Simulation summary

With PBE0-D3(BJ)//ωB97X-D3(BJ), we obtain for the gas-phase dissociative ionization e⁻ + RhCp(C2Me2) → Rh(C2Me2)⁺ + Cp + 2 e⁻ (C2Me2: 2-butyne) (remark: not checked against measurements; a ground state's spin is unsure) a thermochemical threshold at 0 K of 10.71 eV. With PBE0-D3(BJ)//ωB97X-D3(BJ), we obtain for the gas-phase dissociative electron attachment e⁻ + OsMe3 → OsMe2 + CH3⁻ (remark: not checked against measurements) a thermochemical threshold at 0 K of 2.76 eV. With r2SCAN-D4//ωB97X-D3(BJ), we obtain for the gas-phase EI fragmentation pathway SnF2(NH2)2 + e⁻ → [SnF2(NH2)]⁺ + NH2 + 2e⁻ (remark: not checked against measurements; a structure keeps a stray imaginary mode) a thermochemical threshold at 0 K of 11.70 eV. With CCSD(T)//ωB97X-D3(BJ), we obtain for the gas-phase ion-pair formation e⁻ + AlF2Cl → AlFCl⁺ + F⁻ + e⁻ (remark: not checked against measurements) a thermochemical threshold at 0 K of 11.53 eV.